Computed values

Formula & Space group & Method & Smallest vertical energy difference, up to 5 eV, between the electron band and the next band near the conduction band edge in HSE06 [eV] \\
\hline
BeGaNS & #156 & HSE06 hybrid DFT & 1.39 \\